{"compound": "Ba2MgAl4Si", "space_group": "P4mm", "method": "DFT-PBE", "energy above competing phases [meV/atom]": 7}
{"compound": "monoclinic Na2MoO4 (sodium molybdenum oxide)", "space_group": "C2/c", "method": "DFT-r2SCAN", "energy above competing phases [meV/atom]": 26}
{"compound": "triclinic Zn2GaSe3Br", "space_group": "P1", "method": "r²SCAN+rVV10", "energy above competing phases [meV/atom]": 18}
{"compound": "Cs2ZnO2", "space_group": "Ibam", "method": "DFT-r2SCAN", "energy above competing phases [meV/atom]": 33}
{"compound": "triclinic Cd2(PO4)(OH)", "space_group": "P-1", "method": "r²SCAN+rVV10", "energy above competing phases [meV/atom]": 26}
{"compound": "rhombohedral RbAgCl2 (rubidium silver chloride)", "space_group": "R-3m", "method": "r²SCAN+rVV10", "energy above competing phases [meV/atom]": 154}
{"compound": "triclinic BeNiF6 (beryllium nickel fluoride)", "space_group": "P-1", "method": "r²SCAN+rVV10", "energy above competing phases [meV/atom]": 21}
{"compound": "orthorhombic PbThTe3 (lead thorium telluride)", "space_group": "Pnma", "method": "r²SCAN+rVV10", "energy above competing phases [meV/atom]": 14}
{"compound": "hexagonal Ba3AuH5 (barium gold hydride)", "space_group": "P-6m2", "method": "DFT-r2SCAN", "energy above competing phases [meV/atom]": 63}
{"compound": "orthorhombic LiSr2Cu3Se4 (lithium strontium copper selenide)", "space_group": "Pmn2_1", "method": "r²SCAN+rVV10", "energy above competing phases [meV/atom]": 30}
{"compound": "trigonal BiCuS2 (bismuth copper sulfide)", "space_group": "P3m1", "method": "DFT-r2SCAN", "energy above competing phases [meV/atom]": 26}
{"compound": "trigonal KAlPH", "space_group": "P3m1", "method": "r²SCAN+rVV10", "energy above competing phases [meV/atom]": 7}
{"compound": "orthorhombic Ba3Ca2LaSi3 (barium calcium lanthanum silicide)", "space_group": "Pmmn", "method": "DFT-PBE", "energy above competing phases [meV/atom]": 49, "states at Fermi level [per eV per atom]": 0.63}
{"compound": "orthorhombic ZrCoSn intermetallic", "space_group": "Pnma", "method": "DFT-r2SCAN", "energy above competing phases [meV/atom]": 53}
{"compound": "orthorhombic NaYTiO4 (sodium yttrium titanium oxide)", "space_group": "Pnma", "method": "DFT-r2SCAN", "energy above competing phases [meV/atom]": 17}
{"compound": "NaCa2YO4", "space_group": "I4/mmm", "method": "DFT-r2SCAN", "energy above competing phases [meV/atom]": 9}